Calculated properties

| Formula | Space group | Method | Formation energy [eV per atom] |
|---|---|---|---|
| BiGa2AlB4O12 | C2 | r²SCAN | -2.41 |